(11-20)-oriented HfTi2SiC4 surface in P3m1, trigonal, 5.0 Å slab | DFT-PBEsol | ionization potential: 3.9 eV
Hf2Ru in P4/mmm, (110) surface, 6.8 Å film | vdW-DF3-opt1 | work function Φ: 4.4 eV
Li2S in Pnma | DFT-PBEsol | calculated minimum direct band gap: 3.963 eV
(110)-oriented MgLaCuZn surface in F-43m, cubic, 7.3 Å slab | r2SCAN+D4+SOC | electronic density of states near the Fermi level (within about 0.2 eV): 0.813 states/eV per atom
Cs2Cd2AsBi in P4mm, tetragonal, Cd-site Ga, site fraction 1/8 | vdW-DF-cx (remark: doubtful: it includes the strain energy of another functional's geometry) | substitution energy: 0.2 eV
SrZrPt2 in P4/mmm, tetragonal | DFT-PBEsol | electronic density of states near the Fermi level (within about 0.2 eV): 0.549 states/eV per atom | ⟨vF⟩: 4.771 10⁵ m/s | Voigt–Reuss–Hill shear modulus: 38.13 GPa | VRH Young's modulus: 101.2 GPa | elastic tensor component C11: 151.2 GPa | elastic tensor component C12: 86.45 GPa
(100)-oriented KMoPO5Cl surface in P4/nmm, tetragonal, 6.4 Å slab | HISS | ionization potential: 7.2 eV
CrMn2Pt in P4/mmm, tetragonal | DFT (r2SCAN) (remark: doubtful) | K0: 131 GPa
YSi2 in P6/mmm, Ru substituting for Si, 1 in 16 | vdW-DF2 (remark: doubtful: it includes the strain energy of another functional's geometry) | substitution energy: -2.5 eV
(101)-oriented Rb2TeCl2Br4 surface in I4/m, tetragonal, 12.2 Å slab | DFT (r2SCAN) | calculated Eg: 2.5 eV
(100)-oriented Sr2O5I surface in C2, monoclinic, 4.5 Å slab | DFT (r2SCAN) | work function Φ: 2.9 eV
hexagonal GeSb4Te7, Sb-site Lu (site 1 of 2), site fraction 1/12 | SCAN+rVV10 (remark: doubtful: it includes the strain energy of another functional's geometry) | substitution energy: -2.9 eV
InGaPSb in Cm, (010) surface, 6.3 Å film | MS-B86bl | E_vac − E_CBM: 4.5 eV
(0001)-oriented alpha-Hf surface, 7.5 Å slab | DFT-PBEsol | electronic density of states near the Fermi level (within about 0.2 eV): 1.750 states/eV per atom
Ti6PtSn2 in P-62m, hexagonal | hybrid DFT (HSE06) | electronic density of states near the Fermi level (within about 0.4 eV): 0.669 states/eV per atom
MgZn7S7Se in P3m1, trigonal, neutral Zn vacancy (site 2 of 7), vs. pure elements, 48 atoms/cell | MS0 (remark: doubtful: it includes the strain energy of another functional's geometry) | E_form: 4.2 eV
(11-20)-oriented HfPo surface in P63/mmc, hexagonal, 7.4 Å slab | DFT-PBEsol | work function Φ: 3.7 eV
Ga2SeS in Cm, monoclinic | HISS | calculated Eg: 2.4 eV
(11-20)-oriented Au3ZnSn3 surface in R-3, rhombohedral, 7.9 Å slab | sX-LDA | calculated Eg: 0.0 eV
TaNb2Rh3 in P4/mmm, tetragonal, Ta-site W, site fraction 1/4 | hybrid DFT (HSE06) | substitution energy: 0.8 eV
GdCuO2, (11-20)-oriented film, with a thickness of about 7 Å, orientation given in the ordered crystal's own axes | DFT-PBEsol | E_vac − E_CBM: 2.2 eV
Be2Hf in P6/mmm, hexagonal, neutral N interstitial, supercell size: 36 atoms | GAM | electronic density of states near the Fermi level (within about 0.4 eV): 0.480 states/eV per atom
Ag2Zn2InGaS6 in P1, triclinic | DFT (r2SCAN) | median optical transition energy: 6.149 eV | excess enthalpy over a mechanical mixture of Cm AgZnGaS3 and Cm AgZnInS3: 1.836 meV atom⁻¹
(11-20)-oriented HfZrBiSb surface in P-3m1, trigonal, 6.2 Å slab | DFT (r2SCAN) | work function Φ: 4.1 eV
Sr2PdCu4Sb3 in P-4m2, tetragonal | HSE12 | electronic density of states near the Fermi level (within about 0.4 eV): 0.212 states/eV per atom
MgO in P63mc | DFT-PBEsol | formation energy: -2.6 eV/atom [experiment: MgO (Fm-3m): formation enthalpy = -601 kJ/mol, or -3.11 eV/atom (298 K)]
(110)-oriented Pd2ZnIn surface in Fm-3m, cubic, 4.4 Å slab | hybrid DFT (HSE06) (remark: doubtful: it includes the strain energy of another functional's geometry) | γ_surf: 1.0 J m⁻²
(110)-oriented Zr2NbBi surface in P4/mmm, tetragonal, 15.5 Å slab | r2SCAN+SOC | calculated Eg: 0.0 eV
TiSn7O16 in C2 | DSH | calculated Eg: 4.6 eV
HfNbWC3 in P3m1, (11-20) surface, 6.3 Å film | vdW-DF2 (remark: doubtful: it includes the strain energy of another functional's geometry) | γ_surf: 2.5 J m⁻²
TiSnPtS4Se2 in Cm, monoclinic | rev-vdW-DF2 | cell volume per atom: 21 Å3/atom
Cs2Rb2TeSe in Imma | DFT (r2SCAN) | cell volume per atom: 51 Å3/atom